Computed values

compound	space group	theory	result
Sr4CmTi5O15	C2/m	HSE06	computed band gap Eg 0.0 eV
Ca2AuGa7	P4mm	r2SCAN	ε2 at 3 eV excluding the intraband (Drude) term 20; ε2 at 5 eV excluding the intraband (Drude) term 5.6